Simulation summary

AlN(0001), with three F for every four top Al atoms, surface Al atom (bonded to 3 N, and to N of the adsorbate; 1.9 Å below the adsorbate-free surface's top heavy atom) beside intact adsorbed aniline, coverage 1.00 per nm²
functional: r2SCAN ΔSCF on r2SCAN+rVV10 geometries
remark: its lab check passed, but had no case like this; the slab has an unscreened polarization field; a bond of the surface opens
Al 2p3/2 core-level shift from the substrate line (final-state part only): 0.11 eV